Computed values

Calculations on the GaNb3O9 (110) surface [Pmc21] (terminated by 2 O, with Ga and O beneath) with DFT-r2SCAN yield a specific surface energy of 0.80 J/m².
With DFT-r2SCAN, we obtain for the Na2PtC2 (10-10) surface [P-3m1] (Na-terminated, with PtC2 beneath) a specific surface energy of 0.35 J/m².
Calculations on the hexagonal Dy2O3 (10-11) surface (terminated by a half-occupied layer of O, with Dy beneath) with DFT-r2SCAN yield a specific surface energy of 1.32 J/m².
Calculations on the K3Ho(PO4)2 (10-1) surface [P21/m] (terminated by 3 O, with K beneath) with DFT-r2SCAN yield a specific surface energy of 0.46 J/m².
Calculations on the (100) surface of Ba2Pd2Ga3 [C2/m] (ending in half a plane of Ga over Pd) with DFT-r2SCAN yield a specific surface energy of 0.75 J/m².
With DFT-r2SCAN, we obtain for the Li2SeO4·H2O (10-1) surface [P21] (H-terminated, with H, a half-occupied layer of O and LiO beneath) a specific surface energy of 0.30 J/m².
With r2SCAN+rVV10, we obtain for the Al(OH)2Br·2H2O (100) surface [C2/c] (terminated by a half-occupied layer of H, with a half-occupied layer of H and O beneath) a specific surface energy of 0.30 J/m².
Calculations on the AlGeTe3 (0001) surface [P-31m] (terminated by 3 Te, with Ge beneath) with r2SCAN+rVV10 yield a specific surface energy of 0.14 J/m².
With DFT-r2SCAN, we obtain for the Gd2OSe2 (001) surface [Pnma] (Se-terminated, with Gd, Gd, O, Se and Se beneath) a specific surface energy of 0.63 J/m².
With DFT-r2SCAN, we obtain for the (001) surface of V2P [Pnma] (ending in V over P) a specific surface energy of 2.32 J/m².
Calculations on the (11-20) surface of YSc2Mg6 [P6/mmm] (ending in 3 Mg over YSc2) with DFT-r2SCAN yield a specific surface energy of 1.04 J/m².
Calculations on the B-type Gd2Si2O7 (001) surface (O-terminated, with O and O beneath) with DFT-r2SCAN yield a specific surface energy of 1.07 J/m².
With DFT-r2SCAN, we obtain for the Mg2OS (010) surface [Pmmn] (Mg2OS-terminated, with Mg2OS beneath) a specific surface energy of 1.05 J/m².
Calculations on the (01-1) surface of SrV4O10 [P-1] (ending in O (out of VO) over V (out of VO) and O) with r2SCAN+U yield a specific surface energy of 0.77 J/m².
Calculations on the Ca2ZnSi3 (010) surface [Fmmm] (terminated by a half-occupied layer of Ca, with ZnSi3 beneath) with DFT-r2SCAN yield a specific surface energy of 1.17 J/m².
With r2SCAN+rVV10, we obtain for the rock-salt LaSe (110) surface (LaSe-terminated, with LaSe beneath) a specific surface energy of 1.13 J/m².